DFT results

crystal & system & theory & remark & shortest bond length O-Hf [Å] & longest bond length O-Hf [Å] & bond length O-Ru (to the adsorbate) [Å] \\
\hline
hydroxylated monoclinic HfO$_{2}$($\bar{1}$11) surface (2.3 terminal OH/nm², 2.3 bridging OH/nm²) & surface O atom (bonded to 2 Hf, and to Ru of the adsorbate; 0.7 Å below the adsorbate-free surface's top heavy atom) beside the adsorbed product of the step O-H* + RuCp2 → O-Ru(C5H5)* + CpH, adsorbed at a surface density of 0.76 × 10¹⁴ per cm² & r2SCAN+rVV10 & the product may have lower forms & 2.04 & 2.06 & 2.10 \\